DFT results

CaLa5S8 [I-4], Zr substituting for La (site 1 of 2), 1 in 10 by PBEsol => unit cell dimension a 8.485 Å, unit cell dimension c 8.681 Å, avg. dopant–NN distance (8 neighbors) 2.917 Å, lattice volume change on a per-atom basis -1.390 %
Ga3AlP2As2 [Pm], C substituting for P (next to 4 Ga), 1 in 8 by r2SCAN => unit cell dimension a 5.501 Å, length of lattice vector b 3.886 Å, unit cell dimension c 7.804 Å, avg. dopant–NN distance (4 neighbors) 2.025 Å, lattice volume change on a per-atom basis -3.038 %
Hf₅TiN₆ [P-6m2], substitutional bismuth impurity at the hafnium site (site 3 of 3), 1 in 20 by r2SCAN => unit cell dimension a 3.130 Å, unit cell dimension c 16.24 Å, avg. dopant–NN distance (6 neighbors) 2.432 Å, lattice volume change on a per-atom basis 1.690 %
Fe₃Co₃Ni₄ [P3m1] by r2SCAN => unit cell dimension a 2.480 Å, unit cell dimension c 20.54 Å
Hf2Ti3Al2C3 [R3m] by r2SCAN => unit cell dimension a 3.163 Å, unit cell dimension c 49.45 Å
Ni₃Sb [I4/mmm] by r2SCAN => unit cell dimension a 3.675 Å, unit cell dimension c 14.91 Å
Ti₂W₃N₅ [P-6m2], substitutional boron impurity at the nitrogen site (site 2 of 3), 1 in 20 by r2SCAN => unit cell dimension a 2.873 Å, unit cell dimension c 14.04 Å, avg. dopant–NN distance (6 neighbors) 2.182 Å, lattice volume change on a per-atom basis 0.802 %
Zr₂Nb₃Fe [R-3m] by PBEsol => unit cell dimension a 5.519 Å, unit cell dimension c 12.32 Å